Calculated properties

(010)-oriented ordered Mg0.25Cd0.75O surface (Amm2), 4.3 Å film
functional: DFT (PBEsol)
surface energy: 2.13 J/m2

(100)-oriented Ga2AlAs3 surface (Imm2), 10.2 Å film
functional: PET-OMat-S (machine-learned potential)
surface energy: 0.61 J/m2

(10-10)-oriented NbReSi surface (P-62m), 17.9 Å film
functional: DFT (PBEsol)
remark: doubtful: it includes the strain energy of another functional's geometry
surface energy: 2.84 J/m2

(010)-oriented In4Sn surface (C2/m), 5.3 Å film
functional: DFT-LDA
remark: doubtful: it includes the strain energy of another functional's geometry
surface energy: 0.58 J/m2

(100)-oriented PtPdGe2 surface (Pmn21), 5.5 Å film
functional: r2SCAN meta-GGA
surface energy: 1.25 J/m2

(101)-oriented TiMo5 surface (P4/mmm), 6.0 Å film
functional: DFT (PBE)
surface energy: 3.08 J/m2

(0001)-oriented Pb3Sn surface (P63/mmc), 11.3 Å film
functional: DFT (PBEsol)
surface energy: 0.36 J/m2

(110)-oriented AlSb surface (F-43m), 8.7 Å film
functional: DFT (PBEsol)
surface energy: 0.63 J/m2

(11-20)-oriented InAlPAs surface (R3m), 6.1 Å film
functional: SevenNet-0 (machine-learned potential)
surface energy: 0.58 J/m2

wurtzite MgSe (P63mc), (10-10) surface, 3.7 Å film
functional: PET-MAD-S 1.6 (machine-learned potential)
surface energy: 0.39 J/m2

(11-20)-oriented Pb3C2Ge surface (P3m1), 4.0 Å film
functional: vdW-DF
remark: doubtful: it includes the strain energy of another functional's geometry
surface energy: 0.55 J/m2

(101)-oriented ThCr2Si2-type BaZn2As2 surface, 3.9 Å film
functional: DFT (PBE)
surface energy: 0.63 J/m2

CoMn (R-3m), (10-10) surface, 4.2 Å film
functional: DFT (PBEsol)
remark: doubtful
surface energy: 3.41 J/m2

(010)-oriented ordered NiGe0.5Si0.5 surface (Pmn21), 10.8 Å film
functional: SevenNet-0 (machine-learned potential)
surface energy: 1.31 J/m2

(11-20)-oriented Cr2Te3 surface (R-3), 13.5 Å film
functional: DFT (PBEsol)
surface energy: 0.68 J/m2

(001)-oriented β-tin Si surface (I41/amd), 4.6 Å film
functional: DFT (PBEsol)
surface energy: 1.06 J/m2
measured: Si (Fd-3m): surface energy 1.24 J/m²

(001)-oriented PdNi2 surface (C2/c), 6.3 Å film
functional: vdW-DF
remark: doubtful: it includes the strain energy of another functional's geometry
surface energy: 1.50 J/m2

(001)-oriented cubic SnTe surface, 6.3 Å film
functional: WC
remark: doubtful: it includes the strain energy of another functional's geometry
surface energy: 0.20 J/m2

RuCuAl4 (I422), (100) surface, 5.9 Å film
functional: DFT (PBEsol)
surface energy: 1.86 J/m2

(010)-oriented ordered Hf0.5Ti0.5S2 surface (Pc), 6.0 Å film
functional: DFT (PBEsol)
remark: doubtful: it includes the strain energy of another functional's geometry
surface energy: 0.51 J/m2

(110)-oriented CdSe surface (Fm-3m), 8.0 Å film
functional: DFT (PBEsol)
surface energy: 0.52 J/m2

(110)-oriented B1 LiCl surface, 3.6 Å film
functional: SevenNet-0+D3(BJ) (machine-learned potential)
surface energy: 0.44 J/m2

Zr6CN5 (Cmmm), (010) surface, 13.7 Å film
functional: DFT (PBEsol)
surface energy: 1.48 J/m2

(11-20)-oriented GaAlNP surface (P3m1), 3.5 Å film
functional: PET-OMAD-S+D3(BJ) (machine-learned potential)
surface energy: 0.81 J/m2